Simulation summary

Ga₃Al₂BAs₆ in P3m1, +1.6% biaxial strain parallel to (0001), zero out-of-plane strain; HSE; lowest zone-center optical phonon frequency (negative if imaginary) 44.16 1/cm
NaBaSF in P4/nmm; GGA-PBEsol; lowest zone-center optical phonon frequency (negative if imaginary) 70.90 1/cm; average electronic part of the relative permittivity 3.815; long-wavelength refractive index n∞ averaged over polarisation directions 1.953; optical birefringence (extraordinary minus ordinary) -0.079
Bi₂TiO₅ in Cmc2₁; HSE; calculated direct band gap 3.894 eV
Ca₂CuAuN in P4/mmm; SevenNet-l3i5 (machine-learned potential); GH 29.41 GPa; VRH-averaged elastic modulus E 75.72 GPa; elastic stiffness c11 91.95 GPa; elastic stiffness c12 27.26 GPa; elastic stiffness c13 40.80 GPa; elastic stiffness c33 154.2 GPa
alpha-germanium monotelluride, external pressure of 1.5 GPa; r²SCAN; lowest zone-center optical phonon frequency (negative if imaginary) 96.62 1/cm; lattice thermal conductivity parallel to c (300 K) 2.911 W m⁻¹ K⁻¹ [lab value: GeTe (rhombohedral, R3m): thermal conductivity = 8 W/(m K) (300 K, total, p-type with high carrier concentration)]
Hf₂ZrAgN in P4/mmm; r²SCAN; volume per atom 17.3 Å^3/atom
LaBiO4 in C2/c; HSE; lowest zone-center optical phonon frequency (negative if imaginary) 84.71 1/cm
La2Pd2O5 in P42/m, +3% shear strain between [001] and [110]; r2SCAN+SOC; calculated E_gap 1.45 eV
SrAg₂Ga in R-3m, ε_[1-100] = +0.8%, uniaxial; HSE; volume per atom 25.2 Å^3/atom
ThTlInF₆ in P-6, +3% biaxial strain parallel to (0001), zero out-of-plane strain; DD-PBE0; calculated E_gap 4.57 eV
Cs₂CoCl₅F in I4mm; r²SCAN; volume per atom 28.7 Å^3/atom
Y₃Lu₅O₄ in C2; r2SCAN+D3(BJ)-ATM; formation energy per atom -2.04 eV per atom
Sc2AlF9 in P-3m1; DD-r2SCANH; calculated E_gap 13.43 eV
EuLaZn₃In in P3m1; MACE-MPA-0 (machine-learned potential) (remark: without LO-TO splitting); highest-frequency Γ mode without LO–TO splitting 154 1/cm
Th₃S₃H₃IBr₂ in Cm; r2SCAN+D3(BJ) (remark: doubtful); hole effective mass (harmonic mean over directions) 1.125 mₑ
Sc₂BaSnO₆ in R3; r²SCAN (remark: doubtful); hole effective mass (harmonic mean over directions) 2.870 mₑ
Ta₃In in P4/mmm; GGA-PBEsol; volume per atom 18.4 Å^3/atom
TaCdAg in P4/nmm; GGA-PBEsol; D_calc 12.47 g/cm^3; mean nearest-neighbour (NN) spacing 2.838 Å; cell parameter a 2.838 Å; lattice parameter c 13.27 Å; mean Cd-site bond distance (CN = 12) 2.949 Å
SrMg₂ZnGa in I4mm; DFT-LDA; calculated E_gap 0.00 eV
MgAgSeSO6 in Cm; r²SCAN; mean interatomic distance between selenium and its 3 nearest neighbouring atoms 1.701 Å; mean interatomic distance between sulfur and its 3 nearest neighbouring atoms 1.541 Å
VMo₃ in Immm; HSE; incompressibility 272 GPa
TiNb₂VN₄ in Pmm2; GGA-PBEsol; incompressibility 326 GPa
LaAlTe2 in Pm; GGA-PBEsol; lowest zone-center optical phonon frequency (negative if imaginary) 76.38 1/cm
CdMg₃Se₄ in Pmm2; SevenNet-0 (machine-learned potential); volume per atom 27.7 Å^3/atom
Na₄Mg₂Zn₂SbAs₃ in Fmm2; GGA-PBEsol; maximum zone-centre phonon frequency ω_max of the modelled cell 274.2 1/cm
MgLaCu₂ in Fm-3m, +2.4% biaxial strain parallel to (111); PET-OMAD-S (machine-learned potential); lowest zone-center optical phonon frequency (negative if imaginary) 53.98 1/cm
LiYCl₄ in C2/m, ε_[010] = +1%, uniaxial; HSE06+D3; volume per atom 25.9 Å^3/atom
Ti₂WMoS₂Se₆ in Pmm2; HISS+SOC; density of states within about 0.4 eV of the Fermi energy 0.230 states/eV per atom
Mg₂SrWO₆ in C2/m; TASK (remark: doubtful); hole effective mass (harmonic mean over directions) 2.312 mₑ
Sr2CuZn in R3m, +2.4% uniaxial strain along [11-20]; r²SCAN (remark: without LO-TO splitting); highest-frequency Γ mode without LO–TO splitting 168 1/cm
BaScPt₂Zn in I-4m2; r²SCAN; ρ0λ along c 16.63 10⁻¹⁶ Ω m²
Ba₃Hf₃Sb₂P₄ in P-1; SevenNet-l3i5 (machine-learned potential); incompressibility 64 GPa